{"compound": "TiTa₅NiPt", "space_group": "Pmm2", "method": "EAM (force field)", "V/N [A^3/atom]": 17}
{"compound": "Y₂ZrIr₃", "space_group": "P4/mmm", "system": "under biaxial strain of +2% in the (001) plane", "method": "r²SCAN", "V/N [A^3/atom]": 20}
{"compound": "AuSnSb", "space_group": "P4₂22", "method": "optPBE-vdW", "V/N [A^3/atom]": 27}
{"compound": "SrMg₂Ti₂O₇", "space_group": "Cm", "method": "rigid-ion Morse (force field)", "remark": "doubtful", "V/N [A^3/atom]": 11}
{"compound": "ordered Hf₀.₅Zr₀.₅CoCuZn", "space_group": "P-4m2", "method": "GGA-PBEsol", "V/N [A^3/atom]": 14}
{"compound": "ordered CsSrP₀.₅As₀.₅", "space_group": "P4mm", "method": "r²SCAN", "V/N [A^3/atom]": 40}
{"compound": "IrSeF", "space_group": "P3m1", "method": "LDA", "V/N [A^3/atom]": 16}
{"compound": "BaZn2O3", "space_group": "Immm", "method": "vdW-DF-cx", "V/N [A^3/atom]": 13}
{"compound": "BeTl2SiTe4", "space_group": "Fmm2", "method": "PET-OMat-S (machine-learned potential)", "V/N [A^3/atom]": 30}
{"compound": "ordered Ta₀.₅Nb₀.₅Ir₃", "space_group": "P-6m2", "system": "under biaxial strain of +3% in the (0001) plane", "method": "r²SCAN", "V/N [A^3/atom]": 16}
{"compound": "SrTiV2O8", "space_group": "C2/m", "method": "GGA-PBEsol", "V/N [A^3/atom]": 14}
{"compound": "LiTaS₃", "space_group": "Pnma", "system": "under biaxial strain of +3% in the (010) plane", "method": "PET-OMAD-S (machine-learned potential)", "remark": "doubtful: the cell's symmetry or starting geometry may have kept it from a lower structure", "V/N [A^3/atom]": 19}
{"compound": "MoPt4Ni3", "space_group": "I4/mmm", "method": "r²SCAN", "V/N [A^3/atom]": 14}
{"compound": "La₂AlSi₂", "space_group": "Immm", "method": "MACE-MPA-0 (machine-learned potential)", "V/N [A^3/atom]": 23}
{"compound": "Hf₂IrSi₂", "space_group": "C2/m", "system": "4 GPa", "method": "r²SCAN", "V/N [A^3/atom]": 16}
{"compound": "Al7P5As2", "space_group": "R3m", "method": "r²SCAN", "V/N [A^3/atom]": 21}
{"compound": "Ti2W2CoPt3Si8", "space_group": "C2/m", "method": "GGA-PBEsol", "V/N [A^3/atom]": 14}
{"compound": "La₂Al", "space_group": "Pnma", "method": "PET-OMat-S (machine-learned potential)", "V/N [A^3/atom]": 31}
{"compound": "Ti5Mo3", "space_group": "P4/mmm", "method": "r²SCAN", "V/N [A^3/atom]": 16}
{"compound": "ordered SrAl₁.₅Ga₀.₅Se₄", "space_group": "Pm", "method": "HSE", "V/N [A^3/atom]": 27}
{"compound": "K₂Ta₄V₂O₁₃", "space_group": "C2/m", "method": "PBE+U", "V/N [A^3/atom]": 14}
{"compound": "KIn₆", "space_group": "Pm-3m", "method": "HSE", "V/N [A^3/atom]": 47}
{"compound": "La₂Pd₄Pt₂Al", "space_group": "C2/m", "system": "+1.2% axial strain in the [001] direction", "method": "GGA-PBEsol", "V/N [A^3/atom]": 19}
{"compound": "CsMg₃ZnSbAs₂", "space_group": "Pmm2", "method": "HSE", "V/N [A^3/atom]": 28}